The (11-20) surface of ScZnInO4 (R3m) (8.5 Å film) was studied in SevenNet-0 (machine-learned potential), where its E$_{surf}$ equals 1.0 J m⁻².

Within PET-MAD-S 1.6 (machine-learned potential), monoclinic AgCuSnSe$_3$ (010) (Cm) (4.1 Å thick) is found to have an E$_{surf}$ of 0.3 J m⁻².

Within SevenNet-l3i5 (machine-learned potential), rhombohedral HfZrCN (11-20) (R3m) (4.9 Å thick) is found to have an E$_{surf}$ of 2.9 J m⁻².

trigonal MgZn$_3$O$_4$ (11-20) (P3m1) (4.9 Å thick) was studied in PET-MAD-S 1.6 (machine-learned potential), where its E$_{surf}$ equals 1.3 J m⁻².

Within MACE-MPA-0+D3(BJ) (machine-learned potential), the (11-20) surface of Li2TaSbO6 (R-3) (10.3 Å film) is found to have an E$_{surf}$ of 1.5 J m⁻².

cubic TaRu$_3$ (111) (Pm-3m) (4.5 Å thick) was studied in DFT (PBEsol), where its E$_{surf}$ equals 2.6 J m⁻².

tetragonal SrZn$_2$Ag (110) (P4/mmm) (7.3 Å thick) was studied in RPBE (remark: doubtful: it includes the strain energy of another functional's geometry), where its E$_{surf}$ equals 0.1 J m⁻².

rhombohedral VMoC$_2$ (10-10) (R-3m) (3.5 Å thick) was studied in vdW-DF-cx (remark: doubtful: it includes the strain energy of another functional's geometry), where its E$_{surf}$ equals 3.0 J m⁻².

monoclinic ScGaO$_3$ (001) (C2/m) (17.6 Å thick) was studied in DFT (PBE), where its E$_{surf}$ equals 1.4 J m⁻².

Within revPBE, trigonal CoCu$_2$ (0001) (P-3m1) (12.7 Å thick) is found to have an E$_{surf}$ of 1.6 J m⁻².

Within r2SCAN meta-GGA, rhombohedral InGaTe$_2$ (11-20) (R-3m) (8.6 Å thick) (remark: doubtful: it includes the strain energy of another functional's geometry) is found to have an E$_{surf}$ of 0.3 J m⁻².

phenacite-type Ge$_3$N$_4$ (0001) (7.7 Å thick) was studied in PBE+D3(BJ) (remark: doubtful: it includes the strain energy of another functional's geometry), where its E$_{surf}$ equals 2.2 J m⁻².

rhombohedral Ca$_2$N (10-11) (R-3m) (9.1 Å thick) was studied in r2SCAN meta-GGA, where its E$_{surf}$ equals 0.7 J m⁻².

Within PW91, the (10-10) surface of wurtzite MgTe (P63mc) (8.0 Å film) (remark: doubtful: it includes the strain energy of another functional's geometry) is found to have an E$_{surf}$ of 0.3 J m⁻².

Within DFT (PBEsol), orthorhombic InAl$_2$P$_2$As (100) (Imm2) (4.0 Å thick) is found to have an E$_{surf}$ of 0.7 J m⁻².

monoclinic CsNa$_3$O$_2$ (100) (C2/m) (13.4 Å thick) was studied in DFT (PBEsol), where its E$_{surf}$ equals 0.2 J m⁻².